r2SCAN with HSE06 band edges gives a vanadium dopant on a zinc site in zincite (ZnO) (in the growth that favours it most, with chemical potentials relative to the elements of -1.91 eV for V and 0 eV for Zn) (remark: not checked against measurements) a formation energy at the VBM for charge state +2 of -3.53 eV, a formation energy at the VBM for charge state +1 of -1.92 eV and a midgap formation energy of -0.98 eV.
r2SCAN+rVV10 with HSE06 band edges gives the P<sub>Mo</sub> defect in 2H-MoSe<sub>2</sub> (in the growth that favours it most, with chemical potentials relative to the elements of -0.17 eV for P and -2.26 eV for Mo) (remark: not checked against measurements) a formation energy at the VBM for charge state 0 of 2.49 eV, a formation energy at the VBM for charge state -1 of 3.00 eV, a formation energy at the VBM for charge state -2 of 4.43 eV, a formation energy at the VBM for charge state -3 of 6.23 eV and a midgap formation energy of 2.31 eV.
r2SCAN+rVV10 with HSE06 band edges predicts that O on S's site in 1T-HfS2 (P-3m1) (in the growth that favours it most, with chemical potentials relative to the elements of -5 eV for O and -1.85 eV for S) (remark: not checked against measurements) has a formation energy at the VBM for charge state 0 of 0.74 eV and a midgap formation energy of 0.74 eV.
r2SCAN with HSE06 band edges predicts that the Ta<sub>i</sub> defect in rutile GeO<sub>2</sub> (in the growth that favours it most, with chemical potentials relative to the elements of -4 eV for Ta) (remark: a lower state may be missing; not checked against measurements) has a formation energy at the VBM for charge state +1 of 6.16 eV.
r2SCAN with HSE06 band edges gives the Mo<sub>i</sub> defect in sinoite (Si<sub>2</sub>ON<sub>2</sub>) (in the growth that favours it most, with chemical potentials relative to the elements of 0 eV for Mo) (remark: a lower state may be missing; not checked against measurements) a formation energy at the VBM for charge state +1 of 2.44 eV, a formation energy at the VBM for charge state 0 of 6.43 eV, a formation energy at the VBM for charge state -1 of 10.68 eV, a formation energy at the VBM for charge state -2 of 16.25 eV and a midgap formation energy of 5.74 eV.
r2SCAN with HSE06 band edges gives the H<sub>i</sub> defect in monoclinic ZrO<sub>2</sub> (P2<sub>1</sub>/c, #14) (in the growth that favours it most, with chemical potentials relative to the elements of -0.71 eV for H) (remark: a lower state may be missing; not checked against measurements) a formation energy at the VBM for charge state +1 of -1.94 eV, a formation energy at the VBM for charge state -1 of 5.88 eV and a midgap formation energy of 0.66 eV.
r2SCAN with HSE06 band edges gives the Ta<sub>i</sub> defect in triclinic HfZrO<sub>4</sub> (P-1, #2) (an ordered alloy, in the growth that favours it most, with chemical potentials relative to the elements of 0 eV for Ta) (remark: a lower state may be missing; not checked against measurements) a formation energy at the VBM for charge state +3 of -5.90 eV, a formation energy at the VBM for charge state +2 of -2.70 eV and a formation energy at the VBM for charge state +1 of 1.22 eV.
r2SCAN with HSE06 band edges gives the B<sub>Ti</sub> defect in anatase TiO<sub>2</sub> (I4<sub>1</sub>/amd, #141) (in the growth that favours it most, with chemical potentials relative to the elements of -4.7 eV for B and -7.8 eV for Ti) (remark: not checked against measurements) a formation energy at the VBM for charge state +3 of -0.87 eV, a formation energy at the VBM for charge state +2 of 0.11 eV, a formation energy at the VBM for charge state -1 of 4.07 eV and a midgap formation energy of 2.26 eV.
r2SCAN with HSE06 band edges predicts that the Zn<sub>i</sub> defect in cubic BN (F-43m, #216) (in the growth that favours it most, with chemical potentials relative to the elements of 0 eV for Zn) (remark: a lower state may be missing; the guest may have taken a host atom's site; not checked against measurements) has a formation energy at the VBM for charge state 0 of 15.10 eV.
r2SCAN with HSE06 band edges + a polaron self-interaction correction gives the Sr<sub>Ga</sub> defect in wurtzite GaN (P6<sub>3</sub>mc, #186) (in the growth that favours it most, with chemical potentials relative to the elements of -1.27 eV for Sr and -0.27 eV for Ga) (remark: not converged with the cell's size; not checked against measurements) a formation energy at the VBM for charge state 0 of 4.35 eV.
HSE06 gives the P<sub>Al</sub> defect in sapphire (Al<sub>2</sub>O<sub>3</sub>) (with the pure elements as reservoirs) (remark: not checked against measurements) a formation energy at the VBM for charge state -4 of 34.33 eV.
r2SCAN with HSE06 band edges + a polaron self-interaction correction predicts that the Fe<sub>i</sub> defect in 3C-SiC (in the growth that favours it most, with chemical potentials relative to the elements of -0.1 eV for Fe) (remark: a lower state may be missing; not checked against measurements) has a formation energy at the VBM for charge state +1 of 3.98 eV.
HSE06 predicts that interstitial Zn in zinc-blende GaP (F-43m) (with the pure elements as reservoirs) (remark: a lower state may be missing; the guest may have taken a host atom's site; not checked against measurements) has a formation energy at the VBM for charge state 0 of 3.18 eV.
r2SCAN+rVV10 with HSE06 band edges gives the O<sub>i</sub> defect in trigonal Te (in the growth that favours it most, with chemical potentials relative to the elements of -1.68 eV for O) (remark: an unsure finite-size correction; a lower state may be missing; not checked against measurements) a formation energy at the VBM for charge state 0 of 1.23 eV, a formation energy at the VBM for charge state -2 of 2.80 eV and a midgap formation energy of 1.23 eV.
r2SCAN with HSE06 band edges predicts that the Ni<sub>i</sub> defect in monoclinic B<sub>4</sub>C (Cm, #8) (in the growth that favours it most, with chemical potentials relative to the elements of -0.37 eV for Ni) (remark: a lower state may be missing; the defect may not keep this charge in a larger cell; not checked against measurements) has a formation energy at the VBM for charge state -3 of 14.65 eV.
r2SCAN with HSE06 band edges + a hydrogenic model with r2SCAN's band mass predicts that the Si<sub>Ga</sub> defect in zincblende GaAs (F-43m, #216) (in the growth that favours it most, with chemical potentials relative to the elements of -0.16 eV for Si and -0.82 eV for Ga) (remark: not converged with the cell's size; not checked against measurements) has a formation energy at the VBM for charge state 0 of 1.02 eV.
HSE06 gives Bi on Al's site in wurtzite AlN (P63mc) (with the pure elements as reservoirs) (remark: not checked against measurements) a formation energy at the VBM for charge state -2 of 17.50 eV.
r2SCAN with HSE06 band edges gives the H<sub>N</sub> defect in monoclinic GaAl<sub>7</sub>N<sub>8</sub> (Cm, #8) (an ordered alloy, on the 4b site with 3 Al + 1 Ga neighbours at a mean 1.90 Å, in the growth that favours it most, with chemical potentials relative to the elements of -0.71 eV for H and -1.3 eV for N) (remark: not checked against measurements) a formation energy at the VBM for charge state +2 of -0.95 eV, a formation energy at the VBM for charge state +1 of 2.05 eV, a formation energy at the VBM for charge state 0 of 4.94 eV, a formation energy at the VBM for charge state -1 of 9.41 eV, a formation energy at the VBM for charge state -2 of 14.60 eV and a midgap formation energy of 4.28 eV.
r2SCAN with HSE06 band edges predicts that the As<sub>O</sub> defect in cubic MgO (Fm-3m, #225) (in the growth that favours it most, with chemical potentials relative to the elements of -0.06 eV for As and -4.67 eV for O) (remark: an unsure finite-size correction; not checked against measurements) has a formation energy at the VBM for charge state +5 of -0.92 eV, a formation energy at the VBM for charge state +4 of -0.17 eV and a formation energy at the VBM for charge state +3 of 0.86 eV.
r2SCAN with HSE06 band edges predicts that the As<sub>Pb</sub> defect in macedonite (PbTiO<sub>3</sub>) (in the growth that favours it most, with chemical potentials relative to the elements of 0 eV for As and -0.43 eV for Pb) (remark: not checked against measurements) has a formation energy at the VBM for charge state +1 of -0.92 eV, a formation energy at the VBM for charge state 0 of 1.94 eV, a formation energy at the VBM for charge state -1 of 5.31 eV and a midgap formation energy of 0.61 eV.
r2SCAN with HSE06 band edges + a polaron self-interaction correction gives Ce on In's site in bixbyite In2O3 (Ia-3) (on the 24d site with 6 O neighbours at a mean 2.19 Å, in the growth that favours it most, with chemical potentials relative to the elements of -5.03 eV for Ce and -0.02 eV for In) (remark: not checked against measurements) a formation energy at the VBM for charge state 0 of 0.09 eV.
r2SCAN with HSE06 band edges predicts that W on Ge's site in diamond-cubic Ge (Fd-3m) (in the growth that favours it most, with chemical potentials relative to the elements of 0 eV for W and 0 eV for Ge) (remark: an unsure finite-size correction; not checked against measurements) has a formation energy at the VBM for charge state 0 of 3.43 eV, a formation energy at the VBM for charge state -1 of 4.09 eV and a midgap formation energy of 3.43 eV.
r2SCAN with HSE06 band edges gives the N<sub>O</sub> defect in YAG (Y<sub>3</sub>Al<sub>5</sub>O<sub>12</sub>) (in the growth that favours it most, with chemical potentials relative to the elements of -1.03 eV for N and -4.18 eV for O) (remark: not checked against measurements) a formation energy at the VBM for charge state +3 of -1.39 eV, a formation energy at the VBM for charge state +2 of -0.56 eV, a formation energy at the VBM for charge state +1 of 0.86 eV, a formation energy at the VBM for charge state 0 of 2.53 eV, a formation energy at the VBM for charge state -1 of 5.38 eV and a midgap formation energy of 2.25 eV.
r2SCAN with HSE06 band edges predicts that the Cd<sub>Si</sub> defect in α-Si<sub>3</sub>N<sub>4</sub> (P31c, #159) (on the 6c site with 4 N neighbours at a mean 1.73 Å, in the growth that favours it most, with chemical potentials relative to the elements of 0 eV for Cd and -1.6 eV for Si) (remark: not converged with the cell's size; not checked against measurements) has a formation energy at the VBM for charge state 0 of 7.38 eV, a formation energy at the VBM for charge state -2 of 10.27 eV and a midgap formation energy of 4.14 eV.
r2SCAN with HSE06 band edges + a polaron self-interaction correction gives the Y<sub>In</sub> defect in monoclinic InAl<sub>7</sub>N<sub>8</sub> (Cm, #8) (an ordered alloy, with chemical potentials relative to the elements of -3.73 eV for Y and 0 eV for In) (remark: not checked against measurements) a formation energy at the VBM for charge state +1 of 1.12 eV.
r2SCAN+rVV10 with HSE06 band edges gives the Y<sub>Mo</sub> defect in rhombohedral MoS<sub>2</sub> (in the growth that favours it most, with chemical potentials relative to the elements of -5.95 eV for Y and -2.81 eV for Mo) (remark: not checked against measurements) a formation energy at the VBM for charge state -1 of 4.21 eV, a formation energy at the VBM for charge state -2 of 5.03 eV and a midgap formation energy of 3.50 eV.
r2SCAN with HSE06 band edges predicts that the P<sub>O</sub> defect in ceria (CeO<sub>2</sub>) (in the growth that favours it most, with chemical potentials relative to the elements of -1.75 eV for P and -3.28 eV for O) (remark: not checked against measurements) has a formation energy at the VBM for charge state +4 of -5.17 eV, a formation energy at the VBM for charge state +3 of -3.10 eV, a formation energy at the VBM for charge state +2 of 0.33 eV and a formation energy at the VBM for charge state -1 of 8.29 eV.
r2SCAN+rVV10 with HSE06 band edges predicts that Hf on W's site in 2H-WSe2 (P63/mmc) (in the growth that favours it most, with chemical potentials relative to the elements of -2.79 eV for Hf and 0 eV for W) (remark: a lower state may be missing; not checked against measurements) has a formation energy at the VBM for charge state 0 of 1.66 eV.
r2SCAN+rVV10 with HSE06 band edges predicts that the C<sub>P</sub> defect in cubic In<sub>4</sub>AsP<sub>3</sub> (P-43m, #215) (an ordered alloy, in the growth that favours it most, with chemical potentials relative to the elements of 0 eV for C and -0.7 eV for P) (remark: not checked against measurements) has a formation energy at the VBM for charge state -1 of 3.05 eV and a midgap formation energy of 2.48 eV.
r2SCAN+rVV10 with HSE06 band edges gives the Hf<sub>Bi</sub> defect in monoclinic BiSbTe<sub>3</sub> (P2/m, #10) (an ordered alloy, in the growth that favours it most, with chemical potentials relative to the elements of -2.5 eV for Hf and -0.34 eV for Bi) (remark: an unsure finite-size correction; not checked against measurements) a formation energy at the VBM for charge state +1 of 0.16 eV and a midgap formation energy of 0.46 eV.
r2SCAN with HSE06 band edges + a hydrogenic model with r2SCAN's band mass gives the B<sub>Si</sub> defect in diamond cubic Si (Fd-3m, #227) (in the growth that favours it most, with chemical potentials relative to the elements of -0.06 eV for B and 0 eV for Si) (remark: not checked against measurements) a formation energy at the VBM for charge state 0 of 1.29 eV.
r2SCAN with HSE06 band edges predicts that the Mn<sub>Si</sub> defect in tetragonal GeSi<sub>3</sub> (P-4m2, #115) (an ordered alloy, on the 2g site with 2 Si + 2 Ge neighbours at a mean 2.38 Å, in the growth that favours it most, with chemical potentials relative to the elements of -0.83 eV for Mn and 0 eV for Si) (remark: the defect may not keep this charge in a larger cell; not checked against measurements) has a formation energy at the VBM for charge state -2 of 4.60 eV.